DFT results

Crystal	Symmetry	System	Functional	Remark	Result
hydroxylated α-cristobalite SiO2(101) (single silanols, 4.9 OH/nm²)	-	C atom (in C9H23HfN3; bonded to 3 H and N; C-N 1.45 Å; one of 2 alike) of the adsorbed product of the step O-Hf(NEtMe)3* + H → O-Hf(NEtMe)2(NMeCHMe)* + H2 (earlier: Hf(NEtMe)4 binds at O-H and loses NEtMe as HNEtMe), surface coverage 0.61 nm⁻²	HSE06 ΔSCF on r2SCAN+rVV10 geometries	its lab check passed, but had no case like this; the product may have lower forms	binding energy Eb of the carbon 1s level with respect to the vacuum level of the surface without adsorbates (calibrated to one measured line) 290.61 eV
IGZO	P2/m, No. 10	gallium–oxygen defect pair (Ga_Zn–O_i), Ga and Zn ordered in rows, charge -1, on the O site with 2 Ga at 1.89 to 1.90 Å and 2 Zn at 1.99 to 2.34 Å, atom: Ga with 6 O at 1.82 to 2.30 Å, part of the defect	r2SCAN ΔSCF	such values missed their lab check, which had only other elements	Ga 2p core-level binding energy shift from the defect-free crystal -1.11 eV; initial-state term of ΔEB(Ga 2p) (defective minus perfect crystal) -1.15 eV; ΔEB(Ga 2p) due to final-state effects (vs. the pristine host) 0.04 eV